Computed values

Formula  Space group  Functional  ΔE_f [eV atom⁻¹]  expt.
B1 Ca1 Li1 N2  P4/nmm  r2SCAN  -1.18  -
NaInSe2  R-3m  r2SCAN  -1.01  -
Ir1 La2 Pt1  P-3m1  r2SCAN  -1.04  -
double perovskite Ca2AlTaO6  -  PBE  -3.06  -
Cd1 Mg2 Nd1  Fm-3m  r2SCAN  -0.20  -
Ag1 Au1 Cd2  Fm-3m  r2SCAN  -0.16  -
LiMg2Mn5Ge4  P4mm  r2SCAN  -0.25  -
Al1 Ca3 N3  C2/m  PBE  -0.96  -
PbZrO3  R3c  PBE  -2.47  -
LuRhBi  P-62m  r2SCAN  -0.75  -
B1 S3 Tl3  P21/m  PBE  -0.43  -
Gd1 Ir5  P6/mmm  r2SCAN  -0.29  -
As1 Li3 Se4  Pmn21  r2SCAN  -0.84  -
Ca2 Fe1 Nb1 O6  R3  r2SCAN+U  -2.89  -
Al4 Au3 U1  P4/mmm  r2SCAN  -0.51  -
KSbO3  Pm-3m  r2SCAN  -1.69  -
Mg2SnS4  I-42m  r2SCAN  -1.11  -
tetragonal Mn2FeGa  -  r2SCAN  -0.13  -
Zn2Mn3CrO8  C2/m  r2SCAN+rVV10  -2.08  -
F6 K2 Na1 Ni1  I4/mmm  r2SCAN+U  -2.67  -
Na2 O3 Si1  Cmc21  r2SCAN0  -2.59  formation enthalpy = -383.91 kcal/mol (298 K)
Al4 Ir1 Rh3  P4/mmm  r2SCAN  -1.14  -
Cd3 Sr1  P63/mmc  r2SCAN  -0.27  -
As2 Cd1 O6  P-31m  r2SCAN  -1.41  -
C2 Co1 Y1  Amm2  r2SCAN  -0.38  -
Bi3 Ca1 Li5 Mg1  Cm  HSE06  -0.64  -
SrCaCu4S4  P21/m  r2SCAN+rVV10  -1.10  -
Fe2 O8 V3  Cm  r2SCAN+U  -2.18  -
Mn1 Rh2  Pnma  r2SCAN  -0.27  -
Hf3 S4 Se2  P-3m1  r2SCAN+rVV10  -1.71  -
Co4 Mn1 Th1  Cmmm  r2SCAN  -0.09  -
Co3 Cu1 O12 Os4  Im-3  r2SCAN  -0.92  -